Computed values

Formula & Symmetry & Case & Functional & Remark & Result \\
\hline
BaAgAs & #194 & keeping the SrAgAs lattice & DFT-PBE & - & average nearest-neighbor distance 2.887 Å; mean Ba-site bond distance (CN = 12) 3.383 Å \\
TaNbTiN3 & #190 & - & rSCAN & - & N(E) within ~0.4 eV of E_F 0.245 states/eV per atom \\
Ag2TaNbO6 & #146 & (11-20) in-plane biaxial strain of +2.4%, no out-of-plane cell relaxation & CHGNet 0.3.0 (machine-learned potential) & - & strain energy 9.829 meV/atom; mean in-plane stress (negative in compression) 4.519 GPa \\
Sc4CN3 & #221 & - & PET-MAD-S 1.6 (machine-learned potential) & - & mean atomic volume 11.6 Å³/atom \\
K2TaNbO6 & #6 & - & DFT-PBE & doubtful: it includes the strain energy of another functional's geometry & enthalpy of formation -2.59 eV atom⁻¹ \\
Sc2H3P3O9 & P63/m & +1.5% biaxial strain in the (0001) plane, other dimensions held & DFT (r2SCAN) & - & theoretical band gap E_g 5.29 eV \\
MoSSe & - & sheet & HSE06@PBE & - & theoretical band gap E_g 2.25 eV \\
IrCo2Si6 & #71 & - & PW91 & - & mean atomic volume 13.9 Å³/atom \\